{"formula": "monoclinic Ga3Am(BO3)4", "sg": "C2, #5", "xc": "r2SCAN", "magnetic polarization J [T]": 0.36}
{"formula": "CaEu2Cu2O6", "sg": "C2/c", "xc": "r2SCAN", "magnetic polarization J [T]": 1.18, "Fermi-level spin polarization [%]": 100}
{"formula": "RhIrPt6", "sg": "C2/m", "xc": "r2SCAN", "magnetic polarization J [T]": 0.25, "Fermi-level spin polarization [%]": 14}
{"formula": "cubic Rb2NiBr6", "sg": "Fm-3m, #225", "xc": "r2SCAN+U+rVV10", "magnetic polarization J [T]": 0.001, "Fermi-level spin polarization [%]": 65}
{"formula": "RbCrF6", "sg": "R-3", "xc": "r2SCAN+U", "magnetic polarization J [T]": 0.098}
{"formula": "UPu2Cl8", "sg": "C2/m", "xc": "r2SCAN+rVV10", "magnetic polarization J [T]": 0.35, "Fermi-level spin polarization [%]": 100}
{"formula": "monoclinic K3TlFe2Cl9", "sg": "Cm, #8", "xc": "r2SCAN+U+rVV10", "magnetic polarization J [T]": 0.029}
{"formula": "monoclinic Sr4CaMg", "sg": "C2/c, #15", "xc": "r2SCAN", "magnetic polarization J [T]": 0.008}
{"formula": "tetragonal CeNiSi", "sg": "I4_1md, #109", "xc": "r2SCAN", "magnetic polarization J [T]": 0.12, "Fermi-level spin polarization [%]": 38}
{"formula": "orthorhombic Sr6In5", "sg": "Immm, #71", "xc": "r2SCAN", "magnetic polarization J [T]": 0.026, "Fermi-level spin polarization [%]": -63}
{"formula": "monoclinic K2LaUTe4", "sg": "P2/m, #10", "xc": "r2SCAN+rVV10", "magnetic polarization J [T]": 0.12}
{"formula": "PaI2Br2", "sg": "Pbam", "xc": "r2SCAN+rVV10", "magnetic polarization J [T]": 0.059}
{"formula": "monoclinic Tl2Ca2PuO6", "sg": "C2/m, #12", "xc": "r2SCAN", "magnetic polarization J [T]": 0.12}
{"formula": "cubic Nb6AlSn", "sg": "Pm-3, #200", "xc": "r2SCAN", "magnetic polarization J [T]": 0.11, "Fermi-level spin polarization [%]": 6}
{"formula": "RbK2PuI6", "sg": "R3", "xc": "r2SCAN+rVV10", "magnetic polarization J [T]": 0.12}
{"formula": "tetragonal MgRuZn2", "sg": "P4/mmm, #123", "xc": "r2SCAN", "magnetic polarization J [T]": 0.096, "Fermi-level spin polarization [%]": -27}
{"formula": "tetragonal HfRu5Ga4", "sg": "P4/mmm, #123", "xc": "r2SCAN", "magnetic polarization J [T]": 0.065, "Fermi-level spin polarization [%]": -22}
{"formula": "V3Ni4Pt4", "sg": "Immm", "xc": "r2SCAN", "magnetic polarization J [T]": 0.13, "Fermi-level spin polarization [%]": -28}
{"formula": "rhombohedral Li2MnRh3O8", "sg": "R-3m, #166", "xc": "r2SCAN+U", "magnetic polarization J [T]": 0.16, "Fermi-level spin polarization [%]": 87}
{"formula": "monoclinic SrY(BO3)2", "sg": "C2/c, #15", "xc": "r2SCAN", "magnetic polarization J [T]": 0.092, "Fermi-level spin polarization [%]": -99}
{"formula": "MnSiF6·6H2O", "sg": "P-3", "xc": "r2SCAN+U+rVV10", "magnetic polarization J [T]": 0.23}
{"formula": "orthorhombic VCr2Si6", "sg": "C222, #21", "xc": "r2SCAN", "magnetic polarization J [T]": 0.11, "Fermi-level spin polarization [%]": -81}
{"formula": "K2IrH2F8", "sg": "P21/c", "xc": "r2SCAN", "magnetic polarization J [T]": 0.063}
{"formula": "cubic Lu2Ir2O7", "sg": "Fd-3m, #227", "xc": "r2SCAN", "magnetic polarization J [T]": 0.18, "Fermi-level spin polarization [%]": -93}